DFT results

beta-Si3N4 (space group P63/m), vacancy of N next to interstitial H, on the N site with 3 Si neighbours at a mean 1.74 Å, net spin 1 μB at charge -1 and 0 μB at charge -2, in a metastable form at charge -1 / DD-r²SCAN (remark: one charge is never the lowest (negative U)) / configuration coordinate displacement ΔQ for the -1/-2 transition 1.78 amu^½ Å / max. atomic displacement, -1/-2 0.26 Å
gas-phase reaction [Zr(vinyl)4]2 → 2 Zr(vinyl)4 / PBE0-D3(BJ) (remark: not checked against measurements) / reaction enthalpy for dissociation at 298 K 78.7 kJ/mol
amorphous mixed oxide of indium, gallium and zinc in the atomic proportions 3:1:2, O atom (bonded to 3 In and 1 Zn; 3.67 Å from the defect) at an O vacancy with one H 3.3 Å away (charge -1; as H on metal; the missing O was bonded to 3 In and 1 Zn; the metals nearest to the vacant site are In at 1.7 Å, In at 2.1 Å, In at 2.5 Å, In at 2.7 Å and Zn at 3.7 Å) / HSE06 on r²SCAN geometries (remark: such values missed their lab check; a learned potential made the glass; it may ionize in a larger cell; metals trap two of the electrons, and in HSE06 such forms are almost never as stable as charge +1) / C_Q(¹⁷O) -2.81 MHz
isolated Au adatom on Ta(110) under 3% biaxial tensile strain / GGA-PBEsol (remark: the same calculation in r2SCAN+rVV10 missed its lab check on metal adatoms) / energy of adsorption from the free atom (negative for stable adsorption) -4.612 eV
gallium(III) nitride, complex of a Be atom occupying a Ga lattice site and a Be atom occupying a Ga lattice site, charge -1, spin 1/2, about Cs symmetry, nucleus: Be with 3 N at 1.70 to 1.72 Å, part of the defect, 2.71 Å from the atom with the most spin / HSE / principal ⁹Be hyperfine coupling smallest in magnitude 0.08 MHz / ⁹Be hyperfine tensor principal value intermediate in absolute size 1.89 MHz / ⁹Be hyperfine tensor principal value of greatest absolute size 1.91 MHz
W2C (space group P-31m), dissolved Re, rich limits set by the pure elements or spontaneous vacancies, ignoring other compounds / r²SCAN (remark: this method missed its lab check) / equilibrium activation energy for diffusion by the W vacancy mechanism, relative to its most stable site (W-rich limit) 3.92 eV / equilibrium activation energy for diffusion by the W vacancy mechanism, relative to its most stable site (C-rich limit) 3.88 eV
hydroxylated α-cristobalite SiO2(101) (single silanols, 4.9 OH/nm²), reaction O-SiHCl2* + OH → O-SiCl2* + H2O (hydrogen abstraction by a radical; following O-H* + SiHCl3 → O-SiHCl2* + HCl; the grafted Si is bonded to one O of the surface), in-plane supercell area of 1.63 nm² / RPBE//r²SCAN+rVV10 (remark: not checked against measurements) / energy of reaction ΔEr (reactants and products both separated) -1.36 eV / reaction energy ΔEr before product desorption, referenced to the separated reactants -1.43 eV / E_des of the gas-phase product 0.07 eV
perfect crystal of hcp Ru, ideal tension perpendicular to (11-22), 0 K, in-plane lattice held, zero shear strain, minimum-size cell with no slip freedom / r²SCAN / mean lateral stress at the peak normal stress (tension positive) 24.6 GPa
Mo2C (space group Pbcn), F migration by the interstitial mechanism / r²SCAN+rVV10 on rescaled r²SCAN geometries (remark: not checked against measurements) / [001] migration barrier ΔE_mig without zero-point vibrational energy (ZPVE) 0.44 eV / diffusion barrier along [001] with r2SCAN zero-point correction 0.43 eV
CH3CH2I* dissociation into CH2CH2I* + H* on the Ir(111) surface at an acac coverage of 3.1 nm⁻², 1.61 nm² cell, acac: acetylacetonate / RPBE//rev-vdW-DF2 (remark: not checked against measurements; the layer rearranges into a higher form than its reference, and a lower one may exist; an adsorbed state may be short-lived; the layer rearranges into a lower form than its reference; the layer has a lower arrangement that the search missed; the search may have missed a lower arrangement of the layer) / reaction energy for separately adsorbed reactants and products 1.37 eV
orthorhombic lead zirconium oxide, K atom occupying a Zr lattice site / r²SCAN with HSE06 band edges (remark: the host's gap is unsure; the carriers probably lie mostly on the host's atoms) / (3+/+) level relative to the valence band maximum 0.66 eV / (3+/+) level's depth below the conduction band minimum 3.20 eV
zincblende SiGe, complex of a Ga atom occupying a Si lattice site and a P atom occupying a Ge lattice site, an ordered alloy, charge 0, C3v symmetry, local vibrational mode: the 3rd highest of 4, mostly of atoms other than the defect's P, 2-fold degenerate, in a phonon gap / RPBE at r²SCAN's lattice (remark: its lab check passed, but had no case like this) / ω_harm (64-site cell, 1 k-point) 269 1/cm
intermediate formed during Ge–Si scission of the SiGe model cluster GeH2(SiH3)-SiH3 by aqueous HF, 1 further explicit water, etchant at 1 mol/L, direct path with no adduct; at this point: with the bond broken and a new group on the center / ωB97M-V/SMD//B3LYP-D4 / IAO charge on the central Ge atom 0.71 e / IAO-derived partial atomic charge on the Si being displaced -0.28 e / Wiberg bond index of the newly formed Ge–F bond 0.53
BaTiO3-based perovskite alloy with 4 Sr on the Ba sublattice and 4 Zr on the Ti sublattice per 8 formula units, single SQS cell clamped at its stress-free shape and volume, P1 space group, pseudocubic setting with a ≤ b ≤ c, one domain, T = 0 K / DFT-LDA (remark: the same calculation in r2SCAN+rVV10 missed its lab check; seems to include a switch that may be irreversible; the cell is polar, so this may be a frozen ferroelectric's response) / large-signal permittivity along a over ±1 MV/cm 136 / electric-field-induced polarisation at 1 MV/cm along the stiffer of the ±a directions 5.53 μC cm⁻² / ESD at 1 MV/cm along a (stiffer bias polarity) 2.66 J/cm³ / induced dipole moment per unit volume along a at 1 MV/cm (softer bias polarity) 18.40 μC cm⁻² / capacitive energy density at an a-axis electric field of 1 MV/cm with the softer polarity 4.17 J/cm³
tin(IV) sulfide (space group P-3m1, #164), 1T phase, [2-1-10] uniaxial tensile loading, remaining stresses relaxed to zero / r²SCAN+rVV10 / energy relative to the unstrained structure at 1% tensile strain 0.9 meV atom⁻¹ / energy relative to the unstrained structure at 2.5% tensile strain 5.1 meV atom⁻¹ / energy relative to the unstrained structure at 5% tensile strain 19.1 meV atom⁻¹ / energy relative to the unstrained structure at 7.5% tensile strain 39.7 meV atom⁻¹ / energy relative to the unstrained structure at 10% tensile strain 65.5 meV atom⁻¹ / energy relative to the unstrained structure at 12.5% tensile strain 95.2 meV atom⁻¹
excess hydrogen atom in a-W4N, one simulation box, energy maximum along the lowest-barrier percolating route, surrounded by W at 1.70, 1.77 and 1.80 Å, before zero-point correction / RPBE on rescaled r²SCAN geometries (remark: not checked against measurements; for H in metallic glasses such barriers are mostly above the measured ones; a learned potential made the glass) / activation energy for permeation per atom relative to H2 gas 0.85 eV / diffusion energy barrier 0.86 eV
2H-WS2 (space group P63/mmc) doped with 2.3×10²¹ cm⁻³ fluorine occupying 6.25% of the sulfur sites, 3D bulk layered phase, charge-neutral ordered dopants, undoped r2SCAN+rVV10 cell, dopant site with only a mirror plane (m), no spin-orbit / HSE06 on r²SCAN+rVV10 geometries (remark: not checked against measurements) / calculated undoped host band gap 1.576 eV
rhodium monosilicide (space group Pnma, #62), Cr atom occupying a Si lattice site, rich limits from the elemental reference phases or the onset of spontaneous vacancy formation, neglecting secondary compound phases / optB86b-vdW on r²SCAN geometries (remark: not checked against measurements) / solution energy of Cr under Rh-rich conditions, relative to bulk Cr 1.42 eV / solution energy of Cr under Si-rich conditions, relative to bulk Cr 2.99 eV
platinum (space group Fm-3m, #225), self-supporting film (orientation (111), thickness 0.68 nm), 3-atomic-layer slab, ordered H adsorption on the top side at a coverage of 7.5 × 10¹⁴ atoms/cm², conduction along [10-1] at 300 K / GGA-PBEsol (remark: not checked against measurements) / ballistic conductance per unit width for a Fermi level shift of -0.2 eV 12.9 G₀/nm / ballistic conductance per unit width for a Fermi level shift of -0.1 eV 13.3 G₀/nm / ballistic conductance per unit width for a Fermi level shift of +0.1 eV 12.9 G₀/nm / ballistic conductance per unit width for a Fermi level shift of +0.2 eV 11.9 G₀/nm
SiF3-CF3 cluster (modelling a low-k film, as deposited or after a plasma) undergoing Si-C bond cleavage by HF2⁻ in water, associative pathway, 3 additional explicit waters, etchant concentration 1 mol/L / ωB97M-V/SMD//B3LYP-D4 (remark: this method missed its lab check) / electronic energy change from the separated reactants to the first intermediate (adduct) -139.1 kJ/mol / electronic energy of the second transition state relative to the separated reactants (Si-F forms and 2 H transfers) -128.6 kJ/mol / electronic energy ΔE of intermediate 2 (adduct) referenced to the free reactants -181.4 kJ/mol / electronic energy of the third TS with respect to the isolated reactants, Si-C bond cleavage coupled with transfer of 2 H -61.9 kJ/mol / ΔE_elec of the product complex vs. separated reactants -283.5 kJ/mol
a-InGaZnO4, In atom (bonded to 5 O; 3.63 Å from the defect) at interstitial H (charge +1; as a hydroxyl; nearest metals In at 2.5 Å, Zn at 2.5 Å, Zn at 2.5 Å, Ga at 2.8 Å and Zn at 3.1 Å) / r²SCAN (remark: such values missed their lab check, which had only other elements; a learned potential made the glass) / ¹¹⁵In quadrupolar coupling constant C_Q -182 MHz / asymmetry parameter η of the electric field gradient tensor 0.55
MgZn7Se8 (space group F-43m, #216), Nb atom occupying a Zn lattice site, atomically ordered alloy, substitution at the 4b Wyckoff site, 4 neighbouring Se atoms, average site–Se distance 2.47 Å / r²SCAN with HSE06 band edges (remark: such peaks were too low in GaN) / vertical emission energy for radiative electron capture by the +2 state 1.69 eV
H interstitial in amorphous In-Ga-Zn-O (In:Ga:Zn = 1:1:4), model 5 (156 atoms/cell), Fermi level at EC, reservoir ½H2 / r²SCAN (remark: a learned potential made the glass; the activation energy is too high, to judge by measurements) / E_form,min + E_mig (long-range), charge +1 0.10 eV
FE Hf0.5Zr0.5O2 (orthorhombic, Pca21, (001) orientation) contacted on both sides by TaN(001) electrodes shorted together, 8 cation layers, ordered alloy, rock-salt TaN strained to match the film, abrupt interfaces, single domain, polarization referenced to cubic fluorite / RPBE on r²SCAN+rVV10 geometries (remark: not checked against measurements; the electrode is strained by up to 6.9%) / out-of-plane electric field in the film (negative when opposite to the polarization) -2.4 MV/cm